VOF<sub>2</sub> (vanadium(IV) oxyfluoride) (space group C2/c, #15); PBEsol; mean atomic volume 12 A^3/atom
As<sub>2</sub>S<sub>2</sub>Se (space group R3m, #160), (0001) in-plane biaxial strain of -1%; HSE06+D3; strain perpendicular to the (0001) plane 0.801 %
gallium aluminum nitride Ga<sub>3</sub>Al<sub>5</sub>N<sub>8</sub> (space group Pm, #6), ordered Pm structure with 58% unlike-atom pairs; r²SCAN; mean atomic volume 11 A^3/atom
Sn<sub>4</sub>S<sub>2</sub>Se<sub>5</sub>Te (space group P3m1, #156); LDA; mean atomic volume 24 A^3/atom
U-Au compound UAu<sub>2</sub> (space group Cmmm, #65), (001) in-plane biaxial strain of +2%; HSE06; theoretical E<sub>g</sub> 0.0 eV
Sr-Pb compound SrPb<sub>2</sub> (space group P2<sub>1</sub>/m, #11); PBEsol; average distance from the Pb site to its 2 nearest neighbors 3.068 Å
Co-Ni compound Co<sub>3</sub>Ni (space group R-3m, #166); r²SCAN; magnetic moment per atom 1.5 μB per atom
Ti-Cu-Al compound Ti<sub>2</sub>CuAl<sub>2</sub> (space group R3m, #160), +2% axial strain in the [0001] direction; PET-OMAD-S (machine-learned potential); mean atomic volume 15 A^3/atom
L10 titanium monoaluminide; LDA (remark: without LO-TO splitting); highest-frequency Γ mode without LO–TO splitting 320 cm^-1
molybdenum gallium carbide Mo<sub>2</sub>GaC (space group R3m, #160); PBEsol; heat of formation -0.2 eV atom⁻¹
Sc-Hf-Fe compound ScHf<sub>2</sub>Fe<sub>9</sub> (space group R-3m, #166), -3% axial strain in the [0001] direction; PBEsol; theoretical E<sub>g</sub> 0.0 eV
CAuClSe (space group Cmcm, #63); LDA; average electron effective mass 0.96 mₑ
K8NaLi3P4 (space group Imm2); evGW0@PBEsol; theoretical direct gap E<sub>g</sub>,dir 1.244 eV
SnSiO<sub>4</sub> (space group Cmmm, #65); PBEsol; mass density 5.862 g/cc; average nearest-neighbor distance ⟨d<sub>NN</sub>⟩ 1.839 Å; lattice parameter a 6.276 Å; length of lattice vector b 6.437 Å; cell parameter along the c axis 2.956 Å; average distance from the Sn site to its 6 nearest neighbors 2.040 Å
Ru-Rh compound Ru<sub>7</sub>Rh (space group P-6m2, #187); MACE-MPA-0 (machine-learned potential); heat of formation 0.0 eV atom⁻¹
InAuAs2 (space group C2/m), +0.8% biaxial strain in the (001) plane; vdW-DF2; DOS near E<sub>F</sub> (about ±0.2 eV) 0.245 states/eV per atom; average Fermi velocity 8.469 10⁵ m/s